DFT results

Calculations on AlSiO3 (P-31m) with r²SCAN yield an atomic volume of 10.7 Å^3/atom.
With GGA-PBEsol, we obtain for neutral C_i in Hf3NbAl2C2 (#156) (32-site supercell) an electronic DOS in a window of about ±0.4 eV centered on the Fermi energy of 0.369 states/eV per atom.
Calculations on Hf_Co in CoSn2 (#140) (1/8 substitution) with LDA (remark: doubtful: it includes the strain energy of another functional's geometry) yield an energy of substitution of 0.33 eV.
With HSE06, we obtain for HfZr2NbN4 (#166) an electronic DOS in a window of about ±0.2 eV centered on the Fermi energy of 0.306 states/eV per atom.
Calculations on Sn_Ga (site 2 of 6) in Ga3P2As (#156) (1/24 substitution) with HSE06 yield a computed HOMO-LUMO gap of 0.000 eV.
Calculations on NbPb2 (#70) with r²SCAN yield an incompressibility of 89 GPa.
Calculations on Sc_Fe in ε-FeSi (1/32 substitution) with GGA-PBEsol yield a total magnetization of the cell of 1.001 μB and a maximum local spin moment of 0.151 μB.
With BEEF-vdW, we obtain for TaRuRhGe (#119) an electronic DOS in a window of about ±0.2 eV centered on the Fermi energy of 0.354 states/eV per atom and a mean magnitude of the group velocity on the Fermi surface of 3.198 10⁵ m/s.
Calculations on F_O in La5Si3O (#69) (1/4 substitution) with GGA-PBEsol (remark: doubtful: the cells may differ in a second way, such as a distortion that only some of them made, so their differences needn't come from the stated change) yield an electronic DOS in a window of about ±0.4 eV centered on the Fermi energy of 0.846 states/eV per atom.
With rVV10, we obtain for SbAt3 (#148) an orientationally averaged effective hole mass (harmonic average) of 0.624 m₀, a Voigt–Reuss–Hill shear modulus of 7.89 GPa, an E_VRH of 20.43 GPa, a C11 of 28.88 GPa and a C12 of 10.27 GPa.
With r²SCAN, we obtain for BaBiS2F(100) surface (#129) (10.5 Å thick) an EA of 4.36 eV.
With HSE06, we obtain for the (110) surface of MnP-type ZrTe (Pnma) (5.0 Å film) a computed energy gap of 0.00 eV.